DFT results

HSE06 (partly with r²SCAN force constants) + T-matrix and Boltzmann transport gives Mg on In's site in zinc-blende InP (F-43m) (charge -1, no free-carrier scattering, 1e20 defects/cm³) (remark: the same calculation in r2SCAN missed its lab check on dopants that give free carriers; the defect's scattering is probably a little low; the change in the bonds probably reaches beyond the atoms calculated) a κ_lat at room temperature with boundary scattering (L = 20 nm) of 4.05 W/(m·K), a κ_lat at room temperature with boundary scattering (L = 100 nm) of 9.33 W/(m·K) and a κ_lat at room temperature with boundary scattering (L = 1000 nm) of 20.4 W/(m·K).
PBEsol (partly with r²SCAN force constants) + T-matrix and Boltzmann transport gives a Ta interstitial defect in wurtzite aluminum nitride (P63mc, hexagonal) (charge state +5, free-carrier scattering neglected, directionally averaged) (remark: the same calculation in r2SCAN missed its lab check on dopants that give free carriers; the defect's scattering is probably a little low; rough, as it's largely extrapolated to long waves) a κ_lat(300 K) at a defect concentration of 1×10²¹ cm⁻³ of 16.3 W/(m·K).
r²SCAN + T-matrix and Boltzmann transport predicts that interstitial F in ZnInGaO4 (R3m) (ordered model, charge -1, no free-carrier scattering, 1e20 defects/cm³) (remark: this method missed its lab check on dopants that give free carriers; the defect's scattering is probably a little low; the real, disordered material conducts heat much less well) has a κ_lat perpendicular to c at room temperature of 22.6 W/(m·K) and a lattice thermal conductivity along the c axis at room temperature of 17.6 W/(m·K).
PBEsol (partly with r²SCAN force constants) + T-matrix and Boltzmann transport predicts that Hf replacing In in bixbyite indium oxide (Ia-3, cubic) (In(C2) site, q = +1, without phonon-carrier scattering) (remark: the same calculation in r2SCAN missed its lab check on dopants that give free carriers; the defect's scattering is probably a little low) has a lattice heat conductivity for 1 × 10¹⁷ defects per cubic centimetre at room temperature of 12.8 W/(m·K), a κ_lat(300 K) at a defect concentration of 1×10¹⁸ cm⁻³ of 12.8 W/(m·K), a lattice thermal conductivity at room temperature for a defect concentration of 1 × 10¹⁹ cm⁻³ of 12.7 W/(m·K), a lattice contribution to the thermal conductivity at room temperature with 1 × 10²⁰ defects per cm³ of 12.2 W/(m·K) and a κ_lat(300 K) at a defect concentration of 1×10²¹ cm⁻³ of 9.62 W/(m·K).
r²SCAN + T-matrix and Boltzmann transport predicts that Si replacing Zn in wurtzite zinc oxide (P63mc, hexagonal) (direction-averaged, q = +2, n_def = 1e20 cm⁻³, carrier-phonon scattering not included) (remark: this method missed its lab check on dopants that give free carriers; the defect's scattering is probably a little low) has a lattice thermal conductivity at room temperature with defect scattering from force-constant changes only of 34.7 W/(m·K).
r²SCAN + T-matrix and Boltzmann transport predicts that a Mn interstitial defect in 4H-silicon carbide (4H host, orientation-averaged, 1×10²⁰ defects per cm³ in charge state +1, scattering by free electrons and holes omitted) (remark: this method missed its lab check on dopants that give free carriers; the defect's scattering is probably a little low) has a κL (300 K, massless defect, IFC perturbation only) of 323 W/(m·K).
r²SCAN + T-matrix and Boltzmann transport predicts that As on Al's site in alpha-Al2O3 (R-3c) (neutral, 1e20 defects/cm³) (remark: this method missed its lab check) has a κ_lat perpendicular to c at room temperature of 29.4 W/(m·K) and a lattice thermal conductivity along the c axis at room temperature of 29.9 W/(m·K).
HSE06 (partly with r²SCAN force constants) + T-matrix and Boltzmann transport predicts that Ge on Mg's site in MgO (Fm-3m) (charge +2, no free-carrier scattering, 1e20 defects/cm³) (remark: the same calculation in r2SCAN missed its lab check on dopants that give free carriers; the defect's scattering is probably a little low) has a lattice thermal conductivity at room temperature with defect scattering from force-constant changes only of 47.4 W/(m·K).
HSE06 (partly with r²SCAN force constants) + T-matrix and Boltzmann transport gives Li on Ga's site in beta-Ga2O3 (C2/m) (tetrahedral Ga site, charge -2, no free-carrier scattering, 1e20 defects/cm³, axes b < c < a) (remark: the same calculation in r2SCAN missed its lab check on dopants that give free carriers; the defect's scattering is probably a little low; the change in the bonds probably reaches beyond the atoms calculated) a κL along a at room temperature of 11.2 W/(m·K), a phonon thermal conductivity in the b direction at room temperature of 17.2 W/(m·K) and a κ_lat normal to the ab plane at room temperature of 14.8 W/(m·K).
r²SCAN + T-matrix and Boltzmann transport gives a substitutional Ti impurity in diamond (carbon) (N_defect = 1E+20 cm-3, zero defect charge) (remark: this method missed its lab check) a κ_lat at room temperature with boundary scattering (L = 20 nm) of 59.1 W/(m·K), a κ_lat at room temperature with boundary scattering (L = 100 nm) of 146 W/(m·K) and a κ_lat at room temperature with boundary scattering (L = 1000 nm) of 263 W/(m·K).
HSE06 (partly with r²SCAN force constants) + T-matrix and Boltzmann transport predicts that Al replacing Hf in m-hafnium oxide (charge state +1, free-carrier scattering neglected, directionally averaged) (remark: the same calculation in r2SCAN missed its lab check on dopants that give free carriers; the defect's scattering is probably a little low; the host's anharmonic force constants fit less well than usual; rough, as a distortion around the defect is nearly unstable) has a lattice heat conductivity for 1 × 10¹⁷ defects per cubic centimetre at room temperature of 13.0 W/(m·K), a κ_lat(300 K) at a defect concentration of 1×10¹⁸ cm⁻³ of 13.0 W/(m·K), a lattice thermal conductivity at room temperature for a defect concentration of 1 × 10¹⁹ cm⁻³ of 12.4 W/(m·K), a lattice contribution to the thermal conductivity at room temperature with 1 × 10²⁰ defects per cm³ of 9.23 W/(m·K) and a κ_lat(300 K) at a defect concentration of 1×10²¹ cm⁻³ of 4.32 W/(m·K).
PBEsol (partly with r²SCAN force constants) + T-matrix and Boltzmann transport predicts that As replacing Al in cubic aluminum antimonide (N_defect = 1E+20 cm-3, zero defect charge) (remark: the same calculation in r2SCAN missed its lab check; from a small supercell, whose images affect the defect strongly) has a κ_lat at room temperature with boundary scattering (L = 20 nm) of 3.67 W/(m·K), a κ_lat at room temperature with boundary scattering (L = 100 nm) of 6.88 W/(m·K) and a κ_lat at room temperature with boundary scattering (L = 1000 nm) of 11.2 W/(m·K).
HSE06 (partly with r²SCAN force constants) + T-matrix and Boltzmann transport gives C on Ga's site in zinc-blende GaAs (F-43m) (charge -1, no free-carrier scattering, 1e20 defects/cm³) (remark: the same calculation in r2SCAN missed its lab check on dopants that give free carriers; the defect's scattering is probably a little low; from a small supercell, whose images affect the defect strongly; the force constants are rough) a lattice thermal conductivity at room temperature with defect scattering from force-constant changes only of 24.6 W/(m·K).
HSE06 (partly with r²SCAN force constants) + T-matrix and Boltzmann transport predicts that a Mg interstitial defect in 3C-gallium phosphide (+2 charge state, excluding phonon scattering by free carriers) (remark: the same calculation in r2SCAN missed its lab check on dopants that give free carriers; the defect's scattering is probably a little low) has a lattice heat conductivity for 1 × 10¹⁷ defects per cubic centimetre at room temperature of 114 W/(m·K), a κ_lat(300 K) at a defect concentration of 1×10¹⁸ cm⁻³ of 112 W/(m·K), a lattice thermal conductivity at room temperature for a defect concentration of 1 × 10¹⁹ cm⁻³ of 102 W/(m·K), a lattice contribution to the thermal conductivity at room temperature with 1 × 10²⁰ defects per cm³ of 63.0 W/(m·K) and a κ_lat(300 K) at a defect concentration of 1×10²¹ cm⁻³ of 27.8 W/(m·K).
r²SCAN + Boltzmann transport (3- and 4-phonon scattering) gives cubic aluminum arsenide (remark: only informally compared with measurements) a lattice thermal conductivity at room temperature without isotope scattering of 101 W/(m·K).
r²SCAN + T-matrix and Boltzmann transport gives a Mg interstitial defect in zinc-blende GeSi (F-43m, cubic) (ordered model, q = +2, n_def = 1×10²⁰ cm⁻³, without phonon-carrier scattering) (remark: this method missed its lab check on dopants that give free carriers; the real, disordered material conducts heat much less well) a κL (300 K, massless defect, IFC perturbation only) of 92.9 W/(m·K).
HSE06 (partly with r²SCAN force constants) + T-matrix and Boltzmann transport gives a substitutional Se impurity in diamond cubic silicon (Fd-3m, cubic) (q = +2, n_def = 1 × 10²⁰ cm⁻³, no scattering by free carriers) (remark: the same calculation in r2SCAN missed its lab check on dopants that give free carriers; from a small supercell, whose images affect the defect strongly) a lattice thermal conductivity at room temperature with defect scattering from the mass difference only of 104 W/(m·K) and a lattice thermal conductivity at room temperature with defect scattering from force-constant changes only of 140 W/(m·K).
PBEsol (partly with r²SCAN force constants) + T-matrix and Boltzmann transport gives H replacing N in wurtzite gallium nitride (neutral, off-site H, vacancy–interstitial-like, defect concentration 1×10²⁰ cm⁻³, directionally averaged) (remark: the same calculation in r2SCAN missed its lab check; from a small supercell, whose images affect the defect strongly) a κ_lat at room temperature with boundary scattering (L = 20 nm) of 15.5 W/(m·K), a κ_lat at room temperature with boundary scattering (L = 100 nm) of 30.7 W/(m·K) and a κ_lat at room temperature with boundary scattering (L = 1000 nm) of 47.8 W/(m·K).
PBEsol (partly with r²SCAN force constants) + T-matrix and Boltzmann transport predicts that H replacing O in wurtzite beryllium oxide (q = +1, n_def = 1 × 10²⁰ cm⁻³, no scattering by free carriers) (remark: the same calculation in r2SCAN missed its lab check on dopants that give free carriers; the defect's scattering is probably a little low) has a κ_lat perpendicular to c at room temperature of 204 W/(m·K) and a lattice thermal conductivity along the c axis at room temperature of 206 W/(m·K).
r²SCAN + T-matrix and Boltzmann transport predicts that H replacing Sb in cubic gallium antimonide (net charge -2, off-centre H in the optimised geometry, akin to an interstitial with an adjacent vacancy, scattering by mobile carriers omitted) (remark: this method missed its lab check on dopants that give free carriers; the defect's scattering is probably a little low; rough, as it's largely extrapolated to long waves; rough, as an atom is too loosely held to be harmonic) has a κ_lat(300 K) at a defect concentration of 1×10²¹ cm⁻³ of 2.61 W/(m·K).
PBEsol (partly with r²SCAN force constants) + T-matrix and Boltzmann transport predicts that Ge on In's site in wurtzite InN (P63mc) (charge +1, no free-carrier scattering, averaged over directions) (remark: the same calculation in r2SCAN missed its lab check on dopants that give free carriers; the defect's scattering is probably a little low; the host's gap nearly or wholly closes in this functional) has a lattice heat conductivity for 1 × 10¹⁷ defects per cubic centimetre at room temperature of 112 W/(m·K), a κ_lat(300 K) at a defect concentration of 1×10¹⁸ cm⁻³ of 111 W/(m·K), a lattice thermal conductivity at room temperature for a defect concentration of 1 × 10¹⁹ cm⁻³ of 100 W/(m·K), a lattice contribution to the thermal conductivity at room temperature with 1 × 10²⁰ defects per cm³ of 67.2 W/(m·K) and a κ_lat(300 K) at a defect concentration of 1×10²¹ cm⁻³ of 29.5 W/(m·K).
HSE06 (partly with r²SCAN force constants) + T-matrix and Boltzmann transport predicts that a Si interstitial defect in zinc-blende boron phosphide (+2 charge state, excluding phonon scattering by free carriers) (remark: the same calculation in r2SCAN missed its lab check on dopants that give free carriers; from a small supercell, whose images affect the defect strongly; the force constants are rough) has a lattice heat conductivity for 1 × 10¹⁷ defects per cubic centimetre at room temperature of 533 W/(m·K), a κ_lat(300 K) at a defect concentration of 1×10¹⁸ cm⁻³ of 511 W/(m·K), a lattice thermal conductivity at room temperature for a defect concentration of 1 × 10¹⁹ cm⁻³ of 402 W/(m·K), a lattice contribution to the thermal conductivity at room temperature with 1 × 10²⁰ defects per cm³ of 208 W/(m·K) and a κ_lat(300 K) at a defect concentration of 1×10²¹ cm⁻³ of 83.4 W/(m·K).
PBEsol (partly with r²SCAN force constants) + T-matrix and Boltzmann transport predicts that interstitial O in β-Si3N4 (P63/m) (neutral, averaged over directions) (remark: the same calculation in r2SCAN missed its lab check; this method makes the pure crystal's conductivity far too high) has a lattice heat conductivity for 1 × 10¹⁷ defects per cubic centimetre at room temperature of 163 W/(m·K), a κ_lat(300 K) at a defect concentration of 1×10¹⁸ cm⁻³ of 162 W/(m·K), a lattice thermal conductivity at room temperature for a defect concentration of 1 × 10¹⁹ cm⁻³ of 151 W/(m·K), a lattice contribution to the thermal conductivity at room temperature with 1 × 10²⁰ defects per cm³ of 108 W/(m·K) and a κ_lat(300 K) at a defect concentration of 1×10²¹ cm⁻³ of 52.5 W/(m·K).
PBEsol (partly with r²SCAN force constants) + T-matrix and Boltzmann transport gives an O interstitial defect in cubic boron nitride (q = -2, n_def = 1 × 10²⁰ cm⁻³, no scattering by free carriers) (remark: the same calculation in r2SCAN missed its lab check on dopants that give free carriers; the defect's scattering is probably a little low) a κL (300 K, massless defect, IFC perturbation only) of 320 W/(m·K).